Computed values

At the r²SCAN level, Sc5Te8 (space group #12) shows a density of 5.16 g cm⁻³, an energy relative to competing phases of 28 meV/atom, an atomisation energy per atom of 4.30 eV per atom and a DOS(E_F) of 0.30 per eV per atom.
At the r²SCAN level, Au4Pd7Y (space group #123) shows a density of 13.56 g cm⁻³, an energy relative to competing phases of 21 meV/atom, an atomisation energy per atom of 4.22 eV per atom and a DOS(E_F) of 0.25 per eV per atom.
At the r²SCAN level, SnRh4Sb (space group #26) shows a density of 11.35 g cm⁻³, an energy relative to competing phases of 10 meV/atom, an atomisation energy per atom of 4.93 eV per atom and a DOS(E_F) of 0.80 per eV per atom.
At the r2SCAN+rVV10 level, filled skutterudite Pt4BaGe12 shows a density of 9.07 g cm⁻³, an energy relative to competing phases of 7 meV/atom, an atomisation energy per atom of 4.82 eV per atom and a DOS(E_F) of 0.50 per eV per atom.
According to r²SCAN, SnZr3C (space group #63) has a density of 7.06 g cm⁻³, an atomisation energy per atom of 6.38 eV per atom and a DOS(E_F) of 0.489 per eV per atom.
According to r²SCAN, GaFe2 (space group #62) has a density of 8.08 g cm⁻³, an energy relative to competing phases of 26 meV/atom, an atomisation energy per atom of 4.15 eV per atom and a DOS(E_F) of 0.41 per eV per atom.
In experiments on AgGaSnSe4 (tetragonal), the density is 5.419 g/cm³ (calculated from X-ray cell). At the r2SCAN+rVV10 level, AgGaSnSe4 (space group I-4) shows a density of 5.44 g cm⁻³, an energy relative to competing phases of 11 meV/atom and an atomisation energy per atom of 3.40 eV per atom.
According to r2SCAN+rVV10, Pb3SrS4 (space group #166) has a density of 6.54 g cm⁻³, an energy relative to competing phases of 14 meV/atom and an atomisation energy per atom of 4.06 eV per atom.
According to r²SCAN, CdLi4O3 (space group #166) has a density of 4.20 g cm⁻³, an energy relative to competing phases of 1 meV/atom and an atomisation energy per atom of 3.79 eV per atom.
According to r²SCAN, TaHf2B6 (space group #191) has a density of 11.60 g cm⁻³, an energy relative to competing phases of 15 meV/atom, an atomisation energy per atom of 7.37 eV per atom and a DOS(E_F) of 0.19 per eV per atom.
According to r2SCANh, Sn3CoAg8Te4S8 (space group #42) has a density of 5.39 g cm⁻³ and an energy relative to competing phases of 96 meV/atom.
At the HSE06 level, Ba24W7TeO48 (space group Fm-3m) shows a density of 6.60 g cm⁻³ and an energy relative to competing phases of 96 meV/atom.
At the r²SCAN level, La2Ir2Be (space group C2/c) shows a density of 10.67 g cm⁻³, an energy relative to competing phases of 58 meV/atom, an atomisation energy per atom of 5.84 eV per atom and a DOS(E_F) of 0.55 per eV per atom.
According to r2SCAN+rVV10, BeHg2Te3 (space group #44) has a density of 7.32 g cm⁻³ and an atomisation energy per atom of 2.38 eV per atom.
At the r²SCAN level, Ti7VO8(SO4)8 (space group P1) shows a density of 2.86 g cm⁻³, an energy relative to competing phases of 4 meV/atom and an atomisation energy per atom of 5.30 eV per atom.
Experimentally, YB12 (Fm-3m) has a density of 3.44 g/cm³ (cubic, theoretical density). At the r²SCAN level, YB12 (space group Fm-3m) shows a density of 3.46 g cm⁻³, an atomisation energy per atom of 6.30 eV per atom and a DOS(E_F) of 0.074 per eV per atom.
At the r2SCAN+rVV10 level, In3ScS6 (space group #148) shows a density of 4.44 g cm⁻³ and an atomisation energy per atom of 4.17 eV per atom.
According to r²SCAN, TlO(OH) (space group Pnma) has a density of 8.36 g cm⁻³ and an energy relative to competing phases of 7 meV/atom.
Measurements on LaSi (Pnma) find a density of 5.43 g/cm³ (X-ray). At the r²SCAN level, LaSi (space group Cmcm) shows a density of 5.37 g cm⁻³, an energy relative to competing phases of -33 meV/atom, an atomisation energy per atom of 5.11 eV per atom and a DOS(E_F) of 0.70 per eV per atom.
At the r2SCAN+rVV10 level, ZnCuSrAs2 (space group #156) (spin-restricted) shows a density of 5.75 g cm⁻³, an atomisation energy per atom of 3.41 eV per atom and a DOS(E_F) of 0.403 per eV per atom.
At the r²SCAN level, Zn4Pt2Na (space group #136) shows a density of 9.59 g cm⁻³, an energy relative to competing phases of 58 meV/atom, an atomisation energy per atom of 3.02 eV per atom and a DOS(E_F) of 0.31 per eV per atom.
Experimentally, Cs2O (R-3m) has a density of 4.6 g/cm³ (anti-CdCl2 type, powder, directly observed, not X-ray density) and a cohesive energy of 723 kJ/mol (atomization energy of the solid, per formula unit). According to r2SCAN+rVV10, anti-CdCl2-type Cs2O (space group R-3m) has a density of 4.89 g cm⁻³, an energy relative to competing phases of -151 meV/atom and an atomisation energy per atom of 2.66 eV per atom.
At the r²SCAN level, Gd3WO9B (space group #173) shows a density of 7.84 g cm⁻³, an energy relative to competing phases of -4 meV/atom and an atomisation energy per atom of 6.97 eV per atom.
At the r²SCAN level, ZnCa2N (space group #63) shows a density of 3.25 g cm⁻³, an energy relative to competing phases of 62 meV/atom, an atomisation energy per atom of 3.27 eV per atom and a DOS(E_F) of 0.35 per eV per atom.